Calculated properties

When a sheet of Sn$_{2}$MgO$_{3}$ is calculated with HSE06@PBE, the calculated smallest direct gap is 3.160 eV.
We ran optB88-vdW on 3R-MoSSe (2 GPa) and found that its calculated smallest direct gap is 1.715 eV.
When cubic C (carbon) (Fd$\bar{3}$m) is calculated with HSE03, the calculated smallest direct gap is 6.762 eV. As measured, it has a smallest direct gap of 7.3 eV (diamond).
We ran DFT (PBEsol) on trigonal AlAsO$_{4}$ (aluminum orthoarsenate) (P3$_{1}$21) (+4.5% biaxial strain parallel to (0001)) and found that its calculated smallest direct gap is 3.901 eV.